Q: What does DFT-r2SCAN give for an O atom (bonded to 1 In and 2 Ga; 2.91 Å from the defect) at an O vacancy (charge 0; the missing O was bonded to 2 In and 1 Ga; nearest metals Ga at 1.7 Å, In at 1.9 Å, In at 2.7 Å, In at 3.5 Å and In at 3.6 Å) in InGaZnO4 (amorphous) (remark: not checked against measurements; a learned potential made the glass; with the core hole its sign may differ)?
A: The initial-state O 1s binding energy relative to the average for oxygen in the defect-free film is 0.09 eV and the O 1s binding energy shift without final-state effects, relative to the same atom in the absence of the defect is -0.15 eV.